tantalum niobium vanadium nitride (Ta2NbVN4) in P-6m2, No. 187, (11-20) facet, 7.2 Å slab by DFT (r2SCAN) (remark: doubtful) -> surface energy 3.05 J/m2
Li4ZnN2 in R-3m, (11-20) surface, 9.0 Å film by mBEEF (remark: doubtful: it includes the strain energy of another functional's geometry) -> surface energy 0.84 J/m2